First-principles data

(0001) surface of ruthenium carrying 6.0 Cl per nm² on the terrace, etch step *RuO3 + *Cl → RuO3Cl(g) (the Ru is an adatom, and takes Cl from the terrace), A = 1.01 nm² per surface cell | r2SCAN+rVV10 (remark: not checked against measurements) | ΔE_reaction (product adsorbed, most stable form found): 0.43 eV
clean TiN (100) facet, reaction [C5H7O2]* + Zr(NMe2)4 → NMe2* + [C5H7O2]Zr(NMe2)3* (Zr(NMe2)4 = tetrakis(dimethylamido)zirconium) at a full inhibitor layer of acetylacetone (enol) (bound by Hacac → C5H7O2* + ½ H2; 3.4 per nm²), less one molecule per cell,, slab cell with a surface area of 1.78 nm² | optB88-vdW//r2SCAN+rVV10 (remark: not checked against measurements; other bonds change too) | reaction energy from the separated reactants to the adsorbed products: -0.39 eV
(2×1)-reconstructed Si(100) carrying one Cl on every dimer atom, etch step (*Si)2(*SiCl)Si• + F2(g) → (*Si)2(*SiCl)SiF + F(g) (the dangling bond taking F from F2), A = 1.18 nm² per surface cell | RPBE//r2SCAN+rVV10 (remark: not checked against measurements; its electronic state is in doubt; other bonds change too) | ΔE_rxn (separated reactants → adsorbed products, before desorption): -6.70 eV | energy of the desorbed gaseous product relative to its adsorbed state: 3.14 eV
H-transfer step from adsorbed CCHCH2CHCCH2CH2CHO to the Ir(111) surface, CCHCH2CHCCH2CH2CHO* → CCHCH2CHCCH2CH2CO* + H* | RPBE//rev-vdW-DF2 (remark: not checked against measurements) | energy of reaction with all species adsorbed separately: -0.88 eV
(2×1)-reconstructed Ge(100) carrying one Cl on every dimer atom, etch step (*Ge)2GeCl2 + H(g) → (*Ge)GeHCl2 + *Ge• (H• breaking the Ge-Ge back bond; once the site has reacted with 1 Cl2), A = 1.28 nm² per surface cell | HSE06-D3(BJ)//r2SCAN+rVV10 (remark: not checked against measurements; includes the strain of a crowded layer; its electronic state is in doubt) | ΔE_rxn (separated reactants → product): -1.90 eV | reaction energy from the separated reactants to the product, at the best site found: -1.94 eV
bare W(110) slab, reaction HfCp(NMe2)3 → Hf(C5H5)(NMe2)2* + NMe2* (HfCp(NMe2)3 = (cyclopentadienyl)tris(dimethylamido)hafnium) at a full inhibitor layer of bis(dimethylamino)dimethylsilane (bound by SiMe2(NMe2)2 → SiC4H12N* + C2H6N*; 1.3 per nm²), slab cell with a surface area of 1.48 nm² | optB88-vdW//r2SCAN+rVV10 (remark: not checked against measurements; the inhibitors move aside, over an unknown barrier) | reaction energy from the separated reactants to the adsorbed products: 1.11 eV
BH3* → BH2* + H* on Rh(111) already carrying 4.0 × 10¹⁴ Cl adatoms/cm², lateral cell area: 1.01 nm² | RPBE//rev-vdW-DF2 (remark: not checked against measurements) | energy of reaction with all species adsorbed separately: -0.02 eV
surface reaction WBr5* + H* → WBr4* + HBr* on the Si-terminated (112) surface of tetragonal WSi2 | rev-vdW-DF2 (remark: this method puts whole depositions too far uphill; the surface itself rearranges) | energy of reaction with all species adsorbed separately: 1.24 eV
amorphous Si3N4 film surface with NH2 and NH site densities of 4.3 and 4.3 nm⁻², respectively, reaction N-H* + Ru(EtCp)(dmpd) → N-Ru(EtCp)* + Hdmpd (Ru(EtCp)(dmpd) = (2,4-dimethylpentadienyl)(ethylcyclopentadienyl)ruthenium) at a full inhibitor layer of acetic acid (bound by AcOH + NH2* → C2H3O2* + NH3; 4.3 per nm²), less one molecule per cell,, slab cell with a surface area of 1.16 nm² | r2SCAN+rVV10 (remark: not checked against measurements; its edge-sharing tetrahedra may be unusually reactive; one patch of a glass that a learned potential made; the slab has a lower form) | reaction energy from the separated reactants to the adsorbed products: 1.11 eV | overall energy change of reaction from isolated reactants to isolated products: 1.84 eV
methylated amorphous SiO2 with 2.8 Si-CH3/nm² and 1.4 OH/nm² (model of SiOCH), reaction OH* + EtSH → SEt* + H2O (EtSH = ethanethiol), slab cell with a surface area of 1.45 nm² | optB88-vdW//r2SCAN+rVV10 (remark: not checked against measurements; one patch of a glass that a learned potential made; the slab may have a lower form) | reaction energy from the separated reactants to the adsorbed products: -0.09 eV | overall energy change of reaction from isolated reactants to isolated products: 0.28 eV | energy cost of desorbing the volatile by-product: 0.37 eV
H-transfer step from adsorbed BH2OH to the Mo(111) surface, BH2OH* → BHOH* + H* | rev-vdW-DF2 (remark: not checked against measurements) | energy of reaction with all species adsorbed separately: -0.21 eV
MoO2(NH2)Cl2(a) + H(a) → MoO2(NH2)Cl(a) + HCl(a) step on a β-Mo2N(001) slab with both Mo and N in the terminating layer | optB88-vdW//rev-vdW-DF2 (remark: this method puts whole depositions too far uphill) | energy of reaction with all species adsorbed separately: 0.80 eV